Calculated properties

* WMoSi4 (No. 11), Va_Si[0] (next to 3 Mo, 5 Si and 2 W), periodic cell with 24 atoms: rSCAN D(E) averaged from about 0.4 eV below to about 0.4 eV above EF 0.368 states/eV per atom